DFT results

| formula | system | theory | remark | log10 of the rate constant of the forward reaction in s⁻¹ at 200 °C | log10 of the rate constant of the forward reaction in s⁻¹ at 300 °C | log10 of the rate constant of the forward reaction in s⁻¹ at 400 °C |
|---|---|---|---|---|---|---|
| the reaction RuCl2(CO)3* → RuCl2(CO)2* + CO* on Ru(0001) precovered with 23.6 B per nm² | 1.02 nm² cell | harmonic transition-state theory on optB88-vdW//rev-vdW-DF2 | the same calculation in rev-vdW-DF2 missed its lab check on clean surfaces' barriers; the surface itself rearranges; the layer has a lower arrangement that the search missed; the barrier may be too high, as the path starts above the reactants' lowest state; the saddle has no imaginary mode on a rigid slab; the search may have missed a lower arrangement of the layer; a lower path, on which other bonds change too, may exist; may be too fast, as any rise to the separated fragments isn't counted | 7.3 | 8.2 | 8.8 |
| Al(CH3)3* → Al(CH3)2* + CH3* over Rh(111) precovered with acetylacetonate at 1.9 nm⁻² | 1.57 nm² cell, acac: acetylacetonate | harmonic transition-state theory on r2SCAN+rVV10//rev-vdW-DF2 | the same calculation in rev-vdW-DF2 missed its lab check on clean surfaces' barriers; an adsorbed state may be short-lived; the slab's lower magnetic state isn't used; may be too fast, as any rise to the separated fragments isn't counted | 11.4 | 11.7 | 11.8 |